Crystal  Symmetry  Method  Result
WOBr3  C2/m  r²SCAN+rVV10  lowest optical vibration -11 cm⁻¹; highest vibration at Γ, with the longitudinal shift 756 cm⁻¹
Ga₂SiO₅  Cmc2₁, orthorhombic  DFT (r2SCAN)  energy of formation -2.35 eV/atom
Zr₅InSb₂  I4/mcm, tetragonal  r²SCAN+rVV10  density 7.65 g/cm³; energy above competing phases -26 meV/atom; cohesive energy 5.48 eV/atom; states at Fermi level 0.55 per eV per atom
LiIn₃Br₆  Fm-3m, cubic  r²SCAN+rVV10  density 4.68 g/cm³; energy above competing phases 55 meV/atom; cohesive energy 2.84 eV/atom